Calculated properties

Task: estimate the PBE+D3(BJ) result for VSnS₄ in C2/m.
Answer: mean distance between the vanadium site and the 6 closest atoms 2.388 angstrom

Q: What does DFT (r2SCAN) give for HfV₃C₄ in C2/m?
A: The mean distance between the vanadium site and the 6 closest atoms is 2.117 angstrom.